crystal, symmetry, case, theory, Bader charge of Se at the site nearest the fault plane [e], shortest interatomic distance from Se at the site adjacent to the fault plane (closest site) [Å], QTAIM charge of Se at a site remote from the fault [e], shortest interatomic distance to Se at a site far from the fault [Å]
InN, P63mc, "Se on N's site at the I1 stacking fault on (0001), charge +1", DFT-r2SCAN, -0.94, 2.565, -0.95, 2.563